- monoclinic TaNbO5 (space group No. 11), (010)-oriented surface, 9.6 Å slab: HSE06@PBE calculated smallest direct gap 4.109 eV
- orthorhombic ordered Cs0.5K0.5C (space group No. 62): optB86b-vdW calculated smallest direct gap 3.499 eV